First-principles data

MACE-MPA-0 (machine-learned potential) run on orthorhombic VTaN₂ in Pmma, #51 finished: lowest zone-center optical phonon frequency (negative if imaginary) = 53.80 cm-1
r2SCAN meta-GGA run on rhombohedral Al₃Ga₄PAs₆ in R3m, #160 finished: lowest zone-center optical phonon frequency (negative if imaginary) = 38.93 cm-1
r2SCAN meta-GGA run on Ti2N2O in Cmc21 finished: lowest zone-center optical phonon frequency (negative if imaginary) = 116.0 cm-1, lattice thermal conductivity (κxx + κyy + κzz)/3 at room temperature = 11.02 W/(m K), κl,avg (300 K, no isotope scattering) = 11.09 W/(m K)
PET-OMat-S (machine-learned potential) run on Sc3Ru3BP2 in P-62m finished: lowest zone-center optical phonon frequency (negative if imaginary) = 155.1 cm-1